formula; space group; functional; remark; result; measured
Tl₂SiTe₃; P-1, triclinic; r2SCAN meta-GGA; -; magnetic moment per atom 0.0 μB per atom; -
VAsO₄; P2₁2₁2, orthorhombic; r2SCAN+U; -; cell volume per atom 10 Å³/atom; -
Na₂CoCl₄; Pnma, orthorhombic; r2SCAN+rVV10; -; E_f -1.7 eV per atom; -
CoTaTe₂; P2₁/c, monoclinic; PBEsol+DMFT at 600 K with a fixed double counting, paramagnetic; -; "paramagnetic DMFT band gap 0.0 eV; DMFT mass enhancement 1.3; linear specific-heat coefficient γ (DMFT, per f.u.) 6.9 mJ/(mol K²); largest equal-time local moment ⟨m_z²⟩^(1/2) from dynamical mean-field theory (DMFT) 1.43 μB; largest long-time local moment (z component, paramagnetic DMFT) 0.2 μB"; -
hexagonal Nd₂O₃; -; r2SCAN meta-GGA; -; crystallographic density Dx 7.23 g/cm^3; density 7.2 g/cm³
ScNiAl; Cmcm, orthorhombic; DFT (PBE); -; "G 60 GPa; Young modulus 153 GPa"; -
Sr₄HfTi₃O₁₂; Cmmm, orthorhombic; HSE06 hybrid DFT; -; cell volume per atom 12 Å³/atom; -
SrMg₂Br₆; P-31m, trigonal; HSE06 hybrid DFT; -; calculated minimum direct energy gap 5.50 eV; -
CsPdF5; P21; r2SCAN+rVV10; -; magnetic moment per atom 0.0 μB per atom; -
MnAuZn; I4mm; r2SCAN meta-GGA; -; "crystallographic density Dx 11.18 g/cm^3; E_coh per atom 2.94 eV per atom; N(EF) 0.214 per eV per atom"; -
Ni₃(TeO₃)₂Br₂; R-3m, rhombohedral; r2SCAN+rVV10; -; "largest atomic magnetic moment 1.57 μB; magnetization 0.00 T; energy of the lowest non-ferromagnetic order relative to the ferromagnetic state -14 meV per magnetic atom"; -
BaTeO₃; P2₁/m, monoclinic; r2SCAN meta-GGA; -; B0 48 GPa; -
Sr2CoH5; I4mm; DFT (PBE); -; cell volume per atom 13 Å³/atom; -
L12 TiCo₃; -; DFT (PBEsol); the magnetic order is undecided; magnetic moment per atom 0.2 μB per atom; -
CeNiBi; F-43m, cubic; r2SCAN meta-GGA; -; "crystallographic density Dx 9.32 g/cm^3; energy above the lowest-energy combination of other phases 71 meV atom⁻¹; E_coh per atom 4.36 eV per atom; N(EF) 0.17 per eV per atom"; -
Li₂NiN; P6/mmm, hexagonal; r2SCAN meta-GGA; -; E_f -0.4 eV per atom; -